First-principles data

crystal & system & functional & remark & cluster binding energy per atom vs. separated adatoms on the surface (positive = bound) [eV] & detachment energy of one atom to an isolated adatom [eV] & energy released per atom on forming the adsorbed cluster from free gas-phase atoms (positive if exothermic) [eV] \\
\hline
supported Sn_3 cluster on the θ-TaN(0001) surface with a complete NH layer in the next N positions & best structure from the search, no reaction with the substrate & r2SCAN+rVV10 & this method missed its lab check; the program warned about an electronic state; the slab's magnetism may be an artefact; an idealized termination & -0.55 & -0.62 & 2.29 \\